| crystal | space group | theory | image contrast of the mask's dense lines [%] | mask's best-focus shift between two pitches [nm] |
|---|---|---|---|---|
| HfTa4As5 | I41 | Meep, on r²SCAN | 94.3 | 5.1 |
| TiNbO2 | R-3m | Meep, on r²SCAN | 96.6 | 6.8 |
| Os2AgB3 | P-3m1 | Meep, on r²SCAN+rVV10 | 96.6 | 5.7 |
| Ta8InSn | R-3m | Meep, on r²SCAN | 92.0 | 9.4 |
| Sn5Se7 | C2/m | Meep, on r²SCAN | 93.1 | 11.8 |
| La2Sc2O5 | Imma | Meep, on r²SCAN | 100 | 11.8 |
| Co2AlSi2 | P-3m1 | Meep, on r²SCAN | 95.4 | 5.1 |
| ScWMoB6 | R3m | Meep, on r²SCAN | 97.4 | 5.7 |
| Ta2OsIrSi2 | Pmc21 | Meep, on r²SCAN | 96.5 | 4.9 |
| IrPdIn2 | Fm-3m | Meep, on r²SCAN+rVV10 | 97.1 | 5.6 |
| Mo2SiAs | P-6m2 | Meep, on r²SCAN | 96.4 | 5.4 |
| tungsten aluminum boride | Cmcm | Meep, on r²SCAN+rVV10 | 93.2 | 5.8 |